Calculated properties

Pd₃NiO₆ in No. 146 by r2SCAN+U → rigidity modulus 69 GPa, E 186 GPa
lithium fluoride (LiF) in No. 194 by r2SCAN meta-GGA → rigidity modulus 28 GPa, E 73 GPa [observed: LiF (Fm-3m): shear modulus = 45 GPa; LiF (cubic, Fm-3m): Young's modulus = 116 GPa (polycrystal, 293 K, isotropic average from single-crystal data)]
Ti₆CsGe₂Si₄Te₆ in No. 69 by r2SCAN meta-GGA → rigidity modulus 23 GPa, E 56 GPa
TaNb5InSb in P4mm by r2SCAN meta-GGA → rigidity modulus 63 GPa, E 168 GPa
NbTaCa₂O₄F₂ in No. 6 by r2SCAN meta-GGA → rigidity modulus 71 GPa, E 182 GPa
Ta4ReSi2As in I4/mcm by GGA-PBEsol → rigidity modulus 91 GPa, E 243 GPa
Ge4O7F in Imm2 by r2SCAN meta-GGA → rigidity modulus 99 GPa, E 254 GPa
BeScAlTiO6 in Pna21 by r2SCAN meta-GGA → rigidity modulus 112 GPa, E 286 GPa
ordered Hg₀.₅Cd₀.₅I₂ in No. 2 by r2SCAN meta-GGA → rigidity modulus 5 GPa, E 13 GPa
CuAl2-type NiTa₂ by r2SCAN meta-GGA → rigidity modulus 98 GPa, E 258 GPa
GaGeCN in No. 156 by r2SCAN meta-GGA → rigidity modulus 139 GPa, E 335 GPa
In₂SrAsP in No. 62 by r2SCAN+rVV10 → rigidity modulus 36 GPa, E 88 GPa